Calculated properties

According to PBE, a (010)-oriented surface of intermetallic CoFe (space group Cmmm, no. 65) (t_film = 12.1 Å) has a density of states N(E) averaged over approximately EF ± 0.2 eV of 0.912 states/eV per atom, a spin polarization ratio near the Fermi energy of -63.18 % and a highest spin magnetic moment among all atomic sites of 2.845 Bohr magnetons. According to r2SCAN, a thin film exposing the (110) face of intermetallic ScRu (~9 Å thick, outermost Sc replaced by Al) has a density of states N(E) averaged over approximately EF ± 0.2 eV of 0.934 states/eV per atom. According to PBE, CaHfNP (space group R3m, no. 160) has a density of states N(E) averaged over approximately EF ± 0.2 eV of 0.156 states/eV per atom and a ⟨vF⟩ of 5.462 10⁵ m/s. According to PBE, a (001)-oriented surface of B20 chromium monosilicide (t_film = 9.1 Å) (remark: doubtful) has a density of states N(E) averaged over approximately EF ± 0.2 eV of 1.001 states/eV per atom.